Calculated properties

Compound	Case	Functional	Remark	Result
bis(N,N'-diisopropylacetamidinato)magnesium adsorbed on α-cristobalite SiO2(101) with 4.9 single silanols per nm²	molecular adsorbate, areal density 0.61 nm⁻²	ωB97M-V//r2SCAN+rVV10	the same calculation in r2SCAN+rVV10 missed its lab check; at best metastable, as a reacted form is lower in r2SCAN+rVV10	energy of adsorption, negative when adsorption is favorable -1.55 eV
Zr(NMe2)4 adsorbed on Si(111), with one H on each top Si atom	molecular adsorbate, areal density 0.87 nm⁻²	RPBE-D3//r2SCAN+rVV10	not checked against measurements	energy of adsorption, negative when adsorption is favorable -0.62 eV
H2O2(ads) on Cu(111)	-	rev-vdW-DF2	this method missed its lab check	Ead (negative = bound) -0.38 eV; energy of formation from H2O(g) and H2(g) 3.06 eV
adsorbed RhH(PF3)4 on RhAl(110) (mixed Al/Rh termination, CH3CH(CH2)CH3 precoverage 1.7 nm⁻²)	in-plane cell area 1.77 nm²	RPBE//rev-vdW-DF2	the same calculation in rev-vdW-DF2 missed its lab check on clean surfaces	Ead (negative = bound) 0.36 eV; coverage-induced change in adsorption energy from the clean surface (positive if weaker) 0.02 eV
WOCl4 on hydroxylated anatase TiO2(001) with 4.7 terminal OH per nm²	molecular adsorbate, areal density 0.78 nm⁻²	RPBE-D3//r2SCAN+rVV10	not checked against measurements; the real surface's reconstruction is left out	energy of adsorption, negative when adsorption is favorable -0.53 eV
Ru(dmbd)(CO)3 adsorbed on Al-terminated RuAl(100)	dmbd: 2,3-dimethylbutadiene	rev-vdW-DF2	this method missed its lab check	Ead (negative = bound) -1.28 eV; formation energy relative to Ru(s), CH4(g), H2O(g) and H2(g) 9.92 eV
Si3H8 adsorbed on CsCl-type RuSi(110) with Ru/Si termination	-	r2SCAN+rVV10//rev-vdW-DF2	the same calculation in rev-vdW-DF2 missed its lab check; an adsorbate has partly split	Ead (negative = bound) -4.24 eV; energy of formation from SiH4(g) and H2(g) -4.05 eV
SiMe3(OMe) adsorbed on amorphous Si3N4 with 4.3 NH2 and 4.3 NH per nm²	molecular adsorbate, areal density 0.86 nm⁻²	HSE06-D3//r2SCAN+rVV10	not checked against measurements; one small patch, and a learned potential made the glass; the surface is metastable, as it has a lower form	energy of adsorption, negative when adsorption is favorable -0.76 eV
SiH(NMe2)3 adsorbed on hydroxylated monoclinic ZrO2(-111), with 4.5 bridging OH per nm²	molecular adsorbate, areal density 0.75 nm⁻²	HSE06-D3//r2SCAN+rVV10	not checked against measurements; a bond of the surface opens	energy of adsorption, negative when adsorption is favorable -1.55 eV
O3(ads) on surface-fluorinated wurtzite-structure ZnO(10-10) with 11.9 F per 100 Å²	molecular adsorbate, areal density 0.75 nm⁻²	r2SCAN+rVV10	not checked against measurements; the surface is metastable, as it has a lower form	energy of adsorption, negative when adsorption is favorable -0.62 eV
Si(nPr)(OMe)3 adsorbed on hydroxylated monoclinic HfO2(-111), with 2.3 terminal OH and 2.3 bridging OH per nm²	molecular adsorbate, areal density 0.76 nm⁻²	r2SCAN+rVV10	not checked against measurements	energy of adsorption, negative when adsorption is favorable -2.32 eV
adsorbed cyclo[CH2CH2CH2CH2CH2CH2] on the Si-terminated tetragonal WSi2(112) surface	-	optB88-vdW//rev-vdW-DF2	the same calculation in rev-vdW-DF2 missed its lab check	Ead (negative = bound) -0.57 eV; energy of formation from CH4(g) and H2(g) 3.26 eV
SiF4 on p(2×1)-O/W(110), 0.5 ML O in threefold hollows	molecular adsorbate, areal density 0.88 nm⁻²	r2SCAN+rVV10	not checked against measurements	energy of adsorption, negative when adsorption is favorable -0.38 eV
SiH2F2 adspecies on the Si termination of Mo3Si(110)	-	r2SCAN+rVV10//rev-vdW-DF2	the same calculation in rev-vdW-DF2 missed its lab check	Ead (negative = bound) -1.65 eV; formation energy w.r.t. HF(g) + SiH4(g) + H2(g) -4.25 eV
Al(CH3)2F adsorbed on Al-terminated Al3Ta(110)	-	rev-vdW-DF2	this method missed its lab check	Ead (negative = bound) -1.55 eV; formation energy relative to Al(s), CH4(g), HF(g) and H2(g) -1.65 eV
Al/Ir-terminated IrAl(110) with adsorbed SiO	-	optB88-vdW//rev-vdW-DF2	the same calculation in rev-vdW-DF2 missed its lab check; a pose that displaces a surface atom is lower	Ead (negative = bound) -2.66 eV; formation energy w.r.t. H2O(g) + SiH4(g) + H2(g) -1.43 eV
WF6 adsorbed on bare MgO(100)	coverage 0.71 per nm², intact	ωB97M-V//r2SCAN+rVV10	not checked against measurements; a bond of the surface opens	energy of adsorption, negative when adsorption is favorable -2.20 eV
MeNH2 adsorbed on fluorinated α-Al2O3(0001), with 15.3 bridging F per nm²	molecular adsorbate, areal density 0.73 nm⁻²	HSE06-D3//r2SCAN+rVV10	not checked against measurements	energy of adsorption, negative when adsorption is favorable -0.28 eV
Ti(OiPr)4 adsorbed on Ge(100)-(2×1), with one H on each dimer atom	coverage 0.39 per nm², intact	ωB97M-V//r2SCAN+rVV10	not checked against measurements	energy of adsorption, negative when adsorption is favorable -0.89 eV
ring species cyclo[CH2CH2CH2CHCH] adsorbed on Si-terminated IrSi(011), axes ordered b < a < c	-	optB88-vdW//rev-vdW-DF2	the same calculation in rev-vdW-DF2 missed its lab check	Ead (negative = bound) -1.25 eV; energy of formation from CH4(g) and H2(g) 3.55 eV
vtms adsorbed on Al-terminated θ-CuAl2(001)	vtms: vinyltrimethylsilane, SiC5H12	optB88-vdW//rev-vdW-DF2	the same calculation in rev-vdW-DF2 missed its lab check	Ead (negative = bound) -1.58 eV; formation energy w.r.t. CH4(g) + SiH4(g) + H2(g) 1.50 eV
HBr adsorbed on a free monolayer of MoS2	coverage 0.72 per nm², intact	RPA@PBEsol//r2SCAN+rVV10	not checked against measurements	energy of adsorption, negative when adsorption is favorable -0.12 eV
SiF3CH3(ads) on Ir(111)	-	optB88-vdW//rev-vdW-DF2	the same calculation in rev-vdW-DF2 missed its lab check	Ead (negative = bound) -0.39 eV; energy of formation from CH4(g), SiH4(g), HF(g) and H2(g) -4.41 eV
SiCl4 over fluorinated c-In2O3(111) (bixbyite, 3.4 F_br per nm²)	molecular adsorbate, areal density 0.56 nm⁻²	RPA@PBEsol//r2SCAN+rVV10	not checked against measurements; at best metastable, as a reacted form is lower in r2SCAN+rVV10; a bond of the surface opens	energy of adsorption, negative when adsorption is favorable -0.72 eV